When the (130) surface of La4O5Te [No. 82] is calculated with r2SCAN meta-GGA, the surface energy is 0.75 J/m2.

We ran r2SCAN meta-GGA on the (112) surface of CaCs2O4Si [No. 82] and found that its surface energy is 0.68 J/m2.

When the (031) surface of La3Ru [No. 62] is calculated with r2SCAN meta-GGA (remark: perhaps lowered by a distortion), the surface energy is 0.69 J/m2.

We ran r2SCAN meta-GGA on the (20-25) surface of Y2OsIr3 [R-3m] and found that its surface energy is 2.16 J/m2.

When the (100) surface of PdSnTh [No. 216] is calculated with r2SCAN meta-GGA (remark: may be polar), the surface energy is 1.26 J/m2.

When the (20-21) surface of CrRu3 [P63/mmc] is calculated with r2SCAN meta-GGA, the surface energy is 2.79 J/m2.

When the (111) surface of Ag7Bi8Cl48Cs16Ga [No. 225] is calculated with r2SCAN meta-GGA, the surface energy is 0.19 J/m2.

When the (121) surface of Co8Li3Si8Ti3V5 [No. 25] (NSP calculation) is calculated with r2SCAN meta-GGA (remark: may be polar), the surface energy is 2.54 J/m2.

When the (211) surface of K4SnSe4 [P-43n] is calculated with r²SCAN+rVV10, the surface energy is 0.40 J/m2.

We ran r2SCAN meta-GGA on the (100) surface of AuGaMg [No. 62] and found that its surface energy is 0.85 J/m2.

We ran r²SCAN+D4 on the (0001) surface of SbSiTe3 [R-3] and found that its surface energy is 0.12 J/m2.

When the (101) surface of F8Li2Mg3 [No. 96] is calculated with r²SCAN+rVV10 (remark: perhaps lowered by a distortion), the surface energy is 0.49 J/m2.

When the (110) surface of O16SnZr7 [No. 2] is calculated with r2SCAN meta-GGA, the surface energy is 1.31 J/m2.

We ran r2SCAN meta-GGA on the (102) surface of ThCr2Si2-type BaPd2As2 [I4/mmm] and found that its surface energy is 0.61 J/m2.

We ran r²SCAN+rVV10 on the (11-28) surface of Ga2Ge2OSr2 [No. 194] and found that its surface energy is 1.09 J/m2.

When the (011) surface of CaCu4Sr [No. 44] is calculated with GGA-PBEsol, the surface energy is 0.67 J/m2.

We ran r2SCAN meta-GGA on the (111) surface of MnNb [No. 221] (NSP calculation) and found that its surface energy is 3.27 J/m2.

We ran r2SCAN meta-GGA on the (11-20) surface of AsLa3S3 [No. 161] and found that its surface energy is 0.90 J/m2.

When the (001) surface of ErNiZr [No. 62] (NSP calculation) is calculated with r²SCAN+rVV10, the surface energy is 1.76 J/m2.

We ran r²SCAN+rVV10 on the (111) surface of CaMgS4Sn [No. 10] and found that its surface energy is 0.50 J/m2.

We ran r2SCAN meta-GGA on the (001) surface of Cr2NbO3 [No. 123] and found that its surface energy is 1.07 J/m2.

We ran r2SCAN meta-GGA on the (110) surface of In16S16Se7Tl [No. 25] and found that its surface energy is 0.37 J/m2.

We ran r2SCAN meta-GGA on the (001) surface of HfO4Sr2 [No. 55] and found that its surface energy is 1.10 J/m2.

When the (310) surface of Al4Nb10Zn [No. 136] is calculated with r2SCAN meta-GGA, the surface energy is 2.39 J/m2.

We ran r2SCAN meta-GGA on the (11-1) surface of Hf2Mg3N8Ta2 [No. 12] (remark: may be polar) and found that its surface energy is 1.27 J/m2.

When the (0001) surface of ClO12P3Sr5 [No. 176] is calculated with r2SCAN meta-GGA, the surface energy is 0.75 J/m2.

When the (0001) surface of C2TiV2Zn [No. 166] is calculated with r2SCAN meta-GGA, the surface energy is 1.81 J/m2.

When the (111) surface of LiTaIr2 [Fm-3m] is calculated with r2SCAN meta-GGA, the surface energy is 2.88 J/m2.

We ran r2SCAN meta-GGA on the (100) surface of AlCuLiY [No. 216] and found that its surface energy is 1.35 J/m2.

We ran GGA-PBEsol on the (211) surface of In5Rh3Te2 [No. 217] and found that its surface energy is 0.77 J/m2.

When the (10-14) surface of Ge24Sn7TcTe32 [No. 160] is calculated with r²SCAN+rVV10, the surface energy is 0.36 J/m2.

We ran r2SCAN meta-GGA on the (110) surface of Rh2SiY2 [No. 15] and found that its surface energy is 1.42 J/m2.